Calculated properties

Li4PbS4 in No. 121 by HSE06 => calculated band gap 2.75 eV
Tl2HgSnS4 in I-42m by HSE06 => calculated band gap 1.50 eV
Cs2F4Hg in No. 139 by HSE06 => calculated band gap 3.72 eV
CaO3Po in No. 148 by r2SCAN => calculated band gap 3.04 eV
Ra3BiBO3 in P63/mmc by r²SCAN+rVV10 => calculated band gap 1.47 eV
Mg4O12Pb3Ti in No. 146 by HSE06 => calculated band gap 2.92 eV
Y4ON3 in Pm-3m by r²SCAN+rVV10 => calculated band gap 0.00 eV
AsSSrTa in No. 186 by r2SCAN => calculated band gap 0.18 eV
CaLaPd6 in P4/mmm by r2SCAN => calculated band gap 0.00 eV
HKLaSb in No. 129 by HSE06 => calculated band gap 0.00 eV
Ba2BrH3 in No. 164 by r2SCAN => calculated band gap 2.65 eV
BeCN2 in No. 36 by HSE06 => calculated band gap 1.75 eV
In5Pt2 in No. 63 by PBE => calculated band gap 0.00 eV
Ga9Al7O24 in P1 by DD-RSH-CAM with spin-orbit coupling => calculated band gap 6.98 eV
BCa3N3 in No. 123 by HSE06 => calculated band gap 1.33 eV
KTbF4 in I41/amd by r2SCAN (remark: 4f levels left out) => calculated band gap 7.76 eV